First-principles data

Calculations on ordered Be-for-W substitution (1 per 16 W sites) in tungsten in Im-3m, No. 229 (W15Be cell in Pm-3m, no net charge, uniaxial-stress tension in [100], other stress components zero) with r²SCAN yield a distance between the W-W neighbours that the load stretches most (at 0% tensile strain) of 3.136 Å, a distance between the W-W neighbours that the load stretches most (at 1% tensile strain) of 3.169 Å, a distance between the W-W neighbours that the load stretches most (at 2.5% tensile strain) of 3.220 Å, a distance between the W-W neighbours that the load stretches most (at 5% tensile strain) of 3.303 Å, a distance between the W-W neighbours that the load stretches most (at 7.5% tensile strain) of 3.388 Å and a distance between the W-W neighbours that the load stretches most (at 10% tensile strain) of 3.469 Å.